DFT results

1. ordered Ge1.5Si1.5N4 (R3), C_N (next to 3 Si), on 1 of 16 sublattice sites: PBEsol total spin moment ms of the cell 1 μB, largest on-site spin moment 0.374 μB
2. MgO (magnesium oxide) (I4/mmm), neutral Li_i, -1.2% biaxial strain in the (001) plane, 32-atom supercell: PBE (remark: doubtful) total spin moment ms of the cell 0.282 μB, largest on-site spin moment 0.005 μB
3. HfOS (hafnium oxysulfide) (P213), neutral v_Hf, supercell of 24 atoms: r²SCAN (remark: doubtful: the moment doesn't fit the electron count, so bands are partly filled on this k-mesh) total spin moment ms of the cell 3.77 μB, largest on-site spin moment 0.545 μB
4. lithium tantalum niobium oxide Li2TaNbO6 (R3), neutral Li_Nb, supercell of 40 atoms: PW91 total spin moment ms of the cell 4 μB, largest on-site spin moment 0.848 μB
5. Na3As-type lithium phosphide, Zn_Li (9-fold site), doped at 1 in 54, biaxially strained by +2% in the (0001) plane: WC (remark: doubtful) total spin moment ms of the cell 0.000 μB, largest on-site spin moment 0.000 μB
6. Ga8Se7S (P3m1), As substituting for Se (site 4 of 7), 14.3% As: vdW-DF-cx (remark: doubtful) total spin moment ms of the cell 0.097 μB, largest on-site spin moment 0.020 μB
7. gallium aluminum oxide GaAlO3 (R32), neutral v_Ga, supercell of 40 atoms: r²SCAN total spin moment ms of the cell 3 μB, largest on-site spin moment 0.538 μB
8. SiCO4 (P1), B_C (site 1 of 2), on 1 of 4 sublattice sites: PBE total spin moment ms of the cell 1 μB, largest on-site spin moment 0.270 μB
9. zirconium tin carbide ZrSnC2 (P3m1), neutral v_C (site 4 of 8), supercell of 48 atoms: r2SCAN+D3(BJ)-ATM (remark: doubtful) total spin moment ms of the cell 1.976 μB
10. w-indium nitride, neutral v_In, supercell of 36 atoms: WC total spin moment ms of the cell 2.937 μB, largest on-site spin moment 0.669 μB
11. KI (potassium iodide) (Fm-3m), neutral I_i, supercell of 32 atoms: LDA total spin moment ms of the cell 1 μB, largest on-site spin moment 0.352 μB
12. In2AlP2As (P3m1), neutral v_In (next to 1 As and 3 P), supercell of 24 atoms: PBE (remark: doubtful) total spin moment ms of the cell 0.326 μB, largest on-site spin moment 0.033 μB
13. InAlPSb (P3m1), neutral Al_P, supercell of 36 atoms: vdW-DF-cx (remark: doubtful: the moment doesn't fit the electron count, so bands are partly filled on this k-mesh) total spin moment ms of the cell 1.498 μB, largest on-site spin moment 0.376 μB
14. B2 cesium chloride, neutral F_i, supercell of 32 atoms: PW91 total spin moment ms of the cell 1 μB, largest on-site spin moment 0.340 μB
15. CdZnSSe (P3m1), In_Zn (next to 4 S), 12.5% In-doped: PBE (remark: doubtful: the moment doesn't fit the electron count, so bands are partly filled on this k-mesh) total spin moment ms of the cell 0.667 μB, largest on-site spin moment 0.158 μB
16. Hf3S4Se2 (P-3m1), As_S (site 1 of 2), 25% As-doped: HSE06 (remark: doubtful) total spin moment ms of the cell 0.123 μB, largest on-site spin moment 0.054 μB
17. GaNO4 (I-4), Ge_Ga, on 1 of 4 sublattice sites: PBEsol total spin moment ms of the cell 1 μB, largest on-site spin moment 0.383 μB
18. lanthanum yttrium niobium oxide LaYNb2O8 (C2), Ti_Nb (site 2 of 2), on 1 of 4 sublattice sites: PBEsol total spin moment ms of the cell 0.926 μB, largest on-site spin moment 0.118 μB
19. AuBr (gold(I) bromide) (Fddd), S_Br, +2% equibiaxial strain parallel to (110), S doping level 6.25%: PBE total spin moment ms of the cell 1 μB, largest on-site spin moment 0.355 μB
20. CuCrS2 (copper chromium disulfide) (R3m), neutral v_S (6-fold site), supercell of 28 atoms: revPBE total spin moment ms of the cell 21 μB, largest on-site spin moment 2.976 μB
21. GaTeCl, Si_Ga in a sheet, on 1 of 12 sublattice sites: r2SCAN+D3(BJ)-ATM total spin moment ms of the cell 1 μB, largest on-site spin moment 0.133 μB
22. magnesium hafnium tantalum oxide MgHfTa2O8 (P2), neutral Li_i, supercell of 24 atoms: PBEsol (remark: doubtful: the moment doesn't fit the electron count, so bands are partly filled on this k-mesh) total spin moment ms of the cell 0.748 μB, largest on-site spin moment 0.155 μB
23. cubic SrF2 (Fm-3m), Ag substituting for Sr, 1 in 8: PBEsol total spin moment ms of the cell 1 μB, largest on-site spin moment 0.564 μB
24. GaAl3B2N6 (Cm), neutral N vacancy (site 6 of 6), 36-atom cell: LAK total spin moment ms of the cell 1 μB, largest on-site spin moment 0.295 μB
25. ordered WS1.5Se0.5 (P-6m2), Sb_S (site 3 of 3), on 1 of 18 sublattice sites: PBE+D3(BJ) (remark: doubtful: the moment doesn't fit the electron count, so bands are partly filled on this k-mesh) total spin moment ms of the cell 0.578 μB, largest on-site spin moment 0.080 μB
26. SiC (silicon carbide) (P3m1), N_C (site 3 of 5), on 1 of 20 sublattice sites: PBE (remark: doubtful) total spin moment ms of the cell 0.125 μB, largest on-site spin moment 0.005 μB
27. LiIO3 (P63), neutral F interstitial, 30-atom cell: PBE+D3(BJ) (remark: doubtful) total spin moment ms of the cell 0.000 μB, largest on-site spin moment 0.000 μB
28. InGa2AlO6 (R3), neutral Ga vacancy (site 2 of 2), 40-atom cell: PBE+D3(BJ) total spin moment ms of the cell 2.999 μB, largest on-site spin moment 0.334 μB
29. ordered GaTe0.25Se0.75 (P3m1), As_Se (site 2 of 3), 16.7% As-doped: LDA (remark: doubtful) total spin moment ms of the cell 0.004 μB, largest on-site spin moment 0.001 μB
30. In3Ga2PAs4 (Cm), neutral As vacancy (next to 3 Ga and 1 In), 30-atom cell: PBE+D3 (remark: doubtful) total spin moment ms of the cell 0.284 μB, largest on-site spin moment 0.058 μB
31. yttrium aluminum oxide Y3AlO6 (R3), Co_Al, on 1 of 4 sublattice sites: LDA total spin moment ms of the cell 4 μB, largest on-site spin moment 2.951 μB
32. K2Sb2Al2O7 (P-3m1), Si_Sb, on 1 of 4 sublattice sites: PBEsol total spin moment ms of the cell 1 μB, largest on-site spin moment 0.227 μB